First-principles data

monoclinic HfO2 (P21/c), Lu on Hf's site next to Ta on Hf's site, charge -1, spin 1/2, about C1 symmetry, nucleus: Lu with 7 O at 2.15 to 2.35 Å, part of the defect, 3.3 Å from the atom with the most spin
functional: DD-PBE0 on HSE06 geometries
remark: the isotropic part lacks core polarization
¹⁷⁵Lu isotropic hyperfine coupling constant A_iso: 13.0 MHz
anisotropic ¹⁷⁵Lu hyperfine constant b (A∥ = a + 2b): 0.70 MHz